First-principles data

compound & case & functional & remark & stable charge with the Fermi level at the CBM of monoclinic HfO2 [e] \\
\hline
O vacancy with added N near the interface of monoclinic HfO2(001) on amorphous SiO2 & at a depth of 0.7 Å in monoclinic HfO2 from interface 1 & r2SCAN & one site in one model; shallow levels aren't counted; includes a wider rearrangement of the stack; probably a metastable form; a more oxidized form may be more stable & -1 \\